{"formula": "ScS2", "sg": "C2/m", "xc": "MACE-MPA-0+D3(BJ) (machine-learned potential)", "volume [Å³/atom]": 19.1}